{"compound": "Mg6YSc3Co4", "space_group": "Cm", "method": "GGA-PBEsol", "calculated band gap [eV]": 0.00}
{"compound": "CaIrO3", "space_group": "Cmcm", "system": "(110) surface, 6.0 Å film", "method": "GAM", "remark": "doubtful: it includes the strain energy of another functional's geometry", "surface energy [J/m2]": 1.08}
{"compound": "Au4PdSc(010) surface", "space_group": "C2/m", "system": "film 8.6 angstroms in thickness", "method": "r2SCAN+D3(BJ)-ATM", "work function [eV]": 4.87}
{"compound": "Y3C(11-20) surface", "space_group": "R-3m", "system": "film 3.5 angstroms in thickness", "method": "rMS-RPBEl", "work function [eV]": 2.32}
{"compound": "Hf2Se3", "space_group": "R-3", "method": "rSCAN", "density of states within about 0.4 eV of the Fermi level [states/eV per atom]": 0.391}
{"compound": "AgPdSc2(110) surface", "space_group": "P4/mmm", "system": "film 11.7 angstroms in thickness", "method": "GGA-PBEsol", "surface energy [J/m2]": 1.27}
{"compound": "NbRbAsO5Cl(100) surface", "space_group": "P4/nmm", "system": "film 6.7 angstroms in thickness", "method": "HSE03", "ionization potential [eV]": 7.86}
{"compound": "Al4Au3Rh3Fe2", "space_group": "I4/mmm", "method": "BEEF-vdW", "remark": "doubtful: it includes the strain energy of another functional's geometry", "formation energy [eV/atom]": -0.36}
{"compound": "Sn3GeS3Se5", "space_group": "P3m1", "system": "neutral Se vacancy (site 3 of 5), 48-atom cell", "method": "r2SCAN+rVV10", "remark": "doubtful", "net spin moment of the cell [μB]": 0.125, "largest spin moment on one atom [μB]": 0.020}
{"compound": "BeNaSb", "space_group": "P63/mmc", "system": "selenium-on-antimony substitution, site fraction 1/8", "method": "HSE", "remark": "doubtful: it includes the strain energy of another functional's geometry", "substitution energy [eV]": -0.15}
{"compound": "GaZn8Ag2(001) surface", "space_group": "C2/m", "system": "film 12.7 angstroms in thickness", "method": "HISS", "remark": "doubtful: it includes the strain energy of another functional's geometry", "surface energy [J/m2]": 0.92}
{"compound": "A-type Y2O3", "system": "barium-on-yttrium substitution, site fraction 1/18", "method": "HSE", "remark": "doubtful: it includes the strain energy of another functional's geometry", "substitution energy [eV]": 6.34}
{"compound": "Fe5PtPdNi3", "space_group": "P4mm", "method": "r²SCAN", "magnetic moment [μB/atom]": 1.74}
{"compound": "MoV2O6(001) surface", "space_group": "P42/mnm", "system": "film 8.2 angstroms in thickness", "method": "WC", "density of states within about 0.2 eV of the Fermi level [states/eV per atom]": 0.545}
{"compound": "LaN2", "space_group": "I4/mmm", "system": "neutral vacancy on the lanthanum sublattice, 24-atom host supercell, La-rich regime", "method": "r²SCAN", "formation energy [eV]": 5.02}
{"compound": "SnTi3", "space_group": "Pm-3m", "system": "calcium-on-tin substitution, site fraction 1/8", "method": "r2SCAN+SOC", "substitution energy [eV]": 3.76}
{"compound": "In3Bi2SbS6", "space_group": "Cm", "method": "r2SCAN+rVV10", "volume [Å³/atom]": 26.7}
{"compound": "Al2In4N3P3", "space_group": "Cm", "system": "neutral vacancy on the indium sublattice (next to 3 N and 1 P), 36 atoms/cell", "method": "r²SCAN", "mean outward shift of the defect site's first shell of neighbours [Å]": 0.274, "largest shift of a host atom [Å]": 0.493}
{"compound": "AlMnV4(110) surface", "space_group": "P4/mmm", "system": "film 4.2 angstroms in thickness", "method": "GGA-PBEsol", "surface energy [J/m2]": 2.53}
{"compound": "CuAuSi", "space_group": "F-43m", "system": "neutral interstitial oxygen atom, 24 atoms/cell", "method": "r²SCAN", "largest shift of a host atom [Å]": 1.044}
{"compound": "cubic perovskite SrSiO3", "system": "rhenium-on-silicon substitution, site fraction 1/8", "method": "r²SCAN", "lattice constant a [Å]": 3.704, "mean distance from the doped site to its 6 nearest neighbours [Å]": 1.990, "change in volume per atom [%]": 3.873}
{"compound": "RuO2", "space_group": "C2/m", "method": "r²SCAN", "lattice constant a [Å]": 13.93, "lattice constant b [Å]": 3.094, "lattice constant c [Å]": 4.647, "density [g/cm³]": 6.633, "mean distance to the nearest neighbour [Å]": 1.935, "β of the conventional cell [°]": 93.73, "expt.": "RuO2 (tetragonal, P42/mnm): density = 6.97 g/cm³ (relative density)"}
{"compound": "ordered Hf0.2Ti0.8N(110) surface", "space_group": "I4/mmm", "system": "film 8.6 angstroms in thickness", "method": "r²SCAN", "surface energy [J/m2]": 1.48}
{"compound": "GaCuSrN", "space_group": "P4/nmm", "method": "GGA-PBEsol", "density of states within about 0.4 eV of the Fermi level [states/eV per atom]": 0.287}